DFT results

r2SCAN+U run on NiAsO3 (P21/c), temperature: 100 (remark: without scattering by spins) finished: largest eigenvalue of κ_lat (r2SCAN+U, phonon BTE, T = 100 K) = 2.56 W m⁻¹ K⁻¹, κ_l,avg (100 K, isotopically pure, BTE, r²SCAN+U) = 1.84 W m⁻¹ K⁻¹, κ_L along a at 100 K (BTE, r2SCAN+U) = 1.71 W m⁻¹ K⁻¹, κ_lat,b (100 K, BTE, r²SCAN+U) = 1.21 W m⁻¹ K⁻¹, r²SCAN+U Boltzmann transport lattice thermal conductivity κ_lat along [001] at 100 K = 2.51 W m⁻¹ K⁻¹